Calculated properties

clean Ag(111) single-crystal surface, ordered monolayer of the thiol C2H6S (R-SH → RS* + ½ H2, R = ethyl), 4.63 molecules/nm², 1 per cell; r²SCAN+rVV10 on rev-vdW-DF2 geometries (remark: not checked against measurements); Φ_bare 4.53 eV
clean Cu(111) single-crystal surface, ordered monolayer of the carboxylic acid C7H5F9O2 (R-COOH → RCOO* + ½ H2, R = 1H,1H,2H,2H-perfluorohexyl), 2.6 molecules/nm², 1 per cell; optB88-vdW on rev-vdW-DF2 geometries (remark: not checked against measurements; noisy by about 0.05 eV); Φ_bare 5.09 eV
bare Mo(110), ordered monolayer of the carboxylic acid C19H38O2 (R-COOH → RCOO* + ½ H2, R = octadecyl), 4.09 molecules per nm², 2 per cell; r²SCAN+rVV10 on rev-vdW-DF2 geometries (remark: not checked against measurements); Φ_bare 4.77 eV
clean W(110) single-crystal surface, ordered monolayer of the carboxylic acid C12H24O3 (R-COOH → RCOO* + ½ H2, R = 11-hydroxyundecyl), 3.54 molecules/nm², 1 per cell; optB88-vdW on rev-vdW-DF2 geometries (remark: not checked against measurements; noisy by about 0.05 eV); Φ_bare 5.06 eV
clean Au(111) single-crystal surface, ordered monolayer of the thiol C6HF5S (R-SH → RS* + ½ H2, R = pentafluorophenyl), 3.92 molecules/nm², 2 per cell; r²SCAN+rVV10 on rev-vdW-DF2 geometries (remark: not checked against measurements; without the herringbone reconstruction); Φ_bare 5.30 eV
clean Rh(111) single-crystal surface, ordered monolayer of the thiol C4H10S (R-SH → RS* + ½ H2, R = butyl), 4.6 molecules/nm², 2 per cell; optB88-vdW on rev-vdW-DF2 geometries (remark: not checked against measurements; noisy by about 0.05 eV); Φ_bare 5.47 eV
adsorbate-free TiN(100), ordered monolayer of the thiol C18H38S (R-SH → RS* + ½ H2, R = octadecyl), 3.74 molecules/nm², 1 per cell; optB88-vdW on rev-vdW-DF2 geometries (remark: not checked against measurements; noisy by about 0.05 eV); Φ_bare 3.21 eV
clean Ru(0001) single-crystal surface, ordered monolayer of the alkyne C6H10 (R-C≡CH → RCC* + ½ H2, R = butyl), 3.97 molecules/nm², 1 per cell; optB88-vdW on rev-vdW-DF2 geometries (remark: not checked against measurements; noisy by about 0.05 eV); Φ_bare 5.32 eV
bare Ta(110), ordered monolayer of the phosphonic acid C4H11O3P (R-PO(OH)2 → RPO3H* + ½ H2, R = butyl), 5.21 molecules per nm², 2 per cell; BEEF-vdW on rev-vdW-DF2 geometries (remark: not checked against measurements); Φ_bare 5.01 eV
clean Co(0001) single-crystal surface, ordered monolayer of the sulfonic acid C12H26O3S (R-SO3H → RSO3* + ½ H2, R = dodecyl), 3.81 molecules/nm², 1 per cell; optB88-vdW on rev-vdW-DF2 geometries (remark: not checked against measurements; noisy by about 0.05 eV); Φ_bare 5.23 eV
clean Ir(111) single-crystal surface, ordered monolayer of the thiol C8H18S (R-SH → RS* + ½ H2, R = octyl), 3.93 molecules/nm², 1 per cell; optB88-vdW on rev-vdW-DF2 geometries (remark: not checked against measurements; noisy by about 0.05 eV); Φ_bare 5.77 eV